DFT results

[VASP (r²SCAN) with the Fermi model] 40 nm P-doped Si (4.6×10²⁰ cm⁻³) on In-doped Si (1×10¹⁸ cm⁻³) after annealing at 1125 °C for 0.0013 s: R_sheet = 147 Ω/sq, surface active concentration C_act = 23.0 10¹⁹ cm⁻³
[VASP (LDA)] 32 nm P-doped Si (3.2×10²⁰ cm⁻³) on Ga-doped Si (5×10¹⁸ cm⁻³) after annealing at 1200 °C for 0.001 s: R_sheet = 167 Ω/sq, surface active concentration C_act = 29.2 10¹⁹ cm⁻³
[VASP (r²SCAN) with the Fermi model] 29 nm of Si with 3×10¹⁹ cm⁻³ P on 2×10¹⁷ cm⁻³ B, after 0.014 s at 1250 °C with 2 times the interstitials: R_sheet = 833 Ω/sq, surface active concentration C_act = 2.96 10¹⁹ cm⁻³